Computed values

r2SCAN run on ScTi4N5 (space group I4/m) finished: minimum over directions of the phonon-limited resistivity ρ at 300 K (r2SCAN, with SOC correction if any) = 21.43 μΩ·cm
isotropic Eliashberg theory in r2SCAN run on AuSiTh (space group P6̄m2) finished: isotropic Eliashberg T_c (r2SCAN) = 6.0 K
Slack's formula on r2SCAN's elastic constants run on GaO₃Si (space group P3̄1m) finished: κ_L (Slack, 300 K) = 12.1 W/m·K
HSE06 run on elpasolite F₆K₂NaSc finished: optical birefringence at a wavelength of 193 nm based on the HSE06 electronic structure = 0.000, n(193 nm, HSE06) = 1.49